Calculated properties

HfTa2Co2CuInSn2 [Imm2], (031) surface, no spin by r2SCAN meta-GGA (remark: may be polar) => surface formation energy 2.0 J/m^2
(310)-oriented ordered Hg0.25Cd0.75Te surface [No. 215] by r²SCAN+rVV10 => surface formation energy 0.4 J/m^2
(100)-oriented ZnCu16NiGe6 surface [No. 6], without spin polarization by r2SCAN meta-GGA => surface formation energy 1.1 J/m^2
WO3 [I-42d], (111) surface by r2SCAN meta-GGA => surface formation energy 0.7 J/m^2
(10-17)-oriented Ta2InBa4TlO12 surface [No. 148] by r2SCAN meta-GGA => surface formation energy 1.1 J/m^2
(211)-oriented sodalite-type C4A3 surface by r2SCAN meta-GGA (remark: may be polar) => surface formation energy 1.8 J/m^2
In6Se7 [P21/m], (102) surface by r²SCAN+rVV10 => surface formation energy 0.4 J/m^2
La3Ta3N8 [P21/c], (11-1) surface by r2SCAN meta-GGA => surface formation energy 1.3 J/m^2